[GGA-PBEsol] Mn-Co-Al compound Mn4CoAl5 (space group P4/mmm), (110) surface plane, 3.9-Å-thick slab: electron work function = 4.52 eV
[rVV10] Hf3 S4 Se8 Ti2 Zr1 (space group P1) (remark: doubtful: the cells may differ in a second way, such as a distortion that only some of them made, so their differences needn't come from the stated change): theoretical E_gap = 0.17 eV